We ran DD-PBE0 on HSE06 geometries on the H_i-H_i associate in periclase (MgO) (charge +1, spin 1/2, about D2h symmetry, nucleus: Mg with 6 O at 2.06 to 2.14 Å and 1 H at 2.31 Å, 2.14 Å from the atom with the most spin, mean of 4 alike) (remark: this charge is never the stable one) and found that its quadrupole coupling eQVzz/h of ²⁵Mg is 1.64 MHz and its net spin on the atom (in its Voronoi cell) is -0.002 electrons.